Calculated properties

r²SCAN predicts that CoW23N48 in C2 has a density of 5.59 g/cm³, an energy above competing phases of 242 meV/atom, a cohesive energy of 6.01 eV/atom and a states at Fermi level of 0.10 per eV per atom.
r²SCAN+rVV10 gives TlEr3Te2 in C2/m a bulk modulus of 61 GPa.
HSE predicts that Ra3SnO4 in Pmn21 has a theoretical least direct gap of 3.59 eV.
HSE06 with spin-orbit coupling where it matters, at 300 K gives CuIn2AsTe2 in I-4m2 a density-of-states mass of the holes in HSE06 of 0.36 mₑ.
r²SCAN+rVV10 gives the TiSnSe3(100) surface in Pnma a surface energy of 0.33 J/m².
r²SCAN predicts that La3AgSn3 in C2/m has a shear modulus of 34 GPa and a Young's modulus of 85 GPa.
r²SCAN+rVV10 gives RbTaI6 in R-3 a bulk modulus of 13 GPa.
r²SCAN predicts that the Co6Sn2B(331) surface in Fm-3m has a surface energy of 1.67 J/m².
HSE gives cadmium polonide in F-43m a theoretical least direct gap of 0.14 eV.
HSE06, of the electrons alone, at long wavelengths predicts that Ba3ZnTiWO9 in P3m1 has a birefringence of 0.045 and a refractive index of 2.103.
r²SCAN gives the Ni5O6(10-1) surface in C2/m a surface energy of 0.93 J/m².
r²SCAN predicts that the (101) surface of Sr3Nb2O7 in I4/mmm has a work function of 2.12 eV.
r²SCAN+U gives LaFeTeO6 in P-31c a largest atomic moment of 4.02 μB, a magnetisation of 0.00 T and a lead of parallel spins over the best other order of -3 meV per magnetic atom.
r²SCAN predicts that luzonite (Cu3AsS4) has a shear modulus of 36 GPa and a Young's modulus of 93 GPa. As measured, Cu3AsS4 (phase not stated) has a shear modulus of 47.5 GPa (298 K, ultrasound) and a Young's modulus of 132 GPa (298 K).
r²SCAN predicts that interstitial hydrogen in Pt3Ge4 in R-3m has a binding energy of one added H atom of -0.66 eV, a volume that one added H atom takes up of 11.7 Å³ and a change of the cell's net moment with one H atom added of 0.00 μB.
the study of a defect (r²SCAN+rVV10, against HSE06's band edges) predicts that interstitial hydrogen in Hg2ZnTe3 in Cc has a defect's formation energy in mid-gap, under the growth that favours it of 1.43 eV.